Calculated properties

With SevenNet-0 (machine-learned potential), we obtain for a two-dimensional (2D) nanosheet of ZrSeTe in P3m1, no. 156 (1 layer) (remark: doubtful: it includes the strain energy of another functional's geometry) a heat of formation of -1.1 eV/atom.